Calculated properties

tetragonal NbSn2 [I4/mcm, #140]
functional: PET-OMat-S (machine-learned potential)
GH: 53.93 GPa
E_Hill: 134.2 GPa
elastic constant C11: 167.3 GPa
elastic constant C12: 62.27 GPa
elastic constant C13: 34.88 GPa
elastic constant C33: 187.1 GPa